crystal; case; theory; remark; slab deformation energy [eV]; energy cost of distorting the adsorbate from its free geometry to its adsorbed geometry [eV]; interaction energy of the deformed adsorbate and surface [eV]; nonlocal dispersion contribution to the adsorption energy [eV]
acetylacetone (enol) adsorbed on amorphous SiO2 with 2.1 OSiMe3 and 2.1 OH per nm²; coverage 0.69 per nm², intact; r²SCAN+rVV10; "one small patch, and a learned potential made the glass; the surface is metastable, as it has a lower form; at best metastable, as a reacted form is lower in r2SCAN+rVV10"; 0.21; 0.02; -0.97; -0.38